Computed values

ordered Zr0.5Ti0.5NiCuIn (P-4m2), using the ZrTiPd2Cu2In2 cell parameters by PBEsol (remark: without LO-TO splitting) → highest optical phonon frequency at Γ 199 cm-1
ZnCd4SSeTe3 (Cm), on the lattice of Mg4ZnSSeTe3 by MACE-MPA-0 (machine-learned potential) (remark: without LO-TO splitting) → highest optical phonon frequency at Γ 266 cm-1